r²SCAN predicts that a complex of one oxygen vacancy and 2 hydrogen atoms near the interface of orthorhombic-phase Hf₀.₅Zr₀.₅O₂(100) on amorphous SiO₂ (0.6 Å deep in a-SiO₂, measured from interface 1) (remark: one site in one model; the passivant doesn't stay bonded at the defect; this method missed its lab check) has an O-H bond distance, charge state +4 of 0.978 angstrom, a harmonic O-H stretch wavenumber, charge state +4 of 3503 cm⁻¹, an anharmonic O-H stretch wavenumber, charge state +4 of 3272 cm⁻¹, a harmonic ν̃(O–D) for defect charge +4 of 2550 cm⁻¹ and an anharmonic O–D stretching-mode wavenumber (q = +4) of 2428 cm⁻¹.
r²SCAN predicts that an O vacancy with added NH near the interface of amorphous HfO₂ on amorphous In₂O₃ (5.4 Å deep in a-HfO₂, measured from interface 1) (remark: one site in one model; the passivant doesn't stay bonded at the defect; its depth differs with its charge; this method missed its lab check) has an O-H bond distance, charge state +6 of 0.975 angstrom, a harmonic O-H stretch wavenumber, charge state +6 of 3564 cm⁻¹, an anharmonic O-H stretch wavenumber, charge state +6 of 3345 cm⁻¹, a harmonic ν̃(O–D) for defect charge +6 of 2594 cm⁻¹ and an anharmonic O–D stretching-mode wavenumber (q = +6) of 2479 cm⁻¹.
r²SCAN predicts that N_O-H complex near the a-HfO₂/a-InGa₃Zn₂O₈ interface (2.3 Å deep in a-InGa₃Zn₂O₈, measured from interface 1) (remark: one site in one model; the passivant doesn't stay bonded at the defect; its depth differs with its charge; this method missed its lab check) has an O-H bond distance, charge state +5 of 0.983 angstrom, a harmonic O-H stretch wavenumber, charge state +5 of 3284 cm⁻¹, an anharmonic O-H stretch wavenumber, charge state +5 of 2935 cm⁻¹, a harmonic ν̃(O–D) for defect charge +5 of 2391 cm⁻¹ and an anharmonic O–D stretching-mode wavenumber (q = +5) of 2209 cm⁻¹.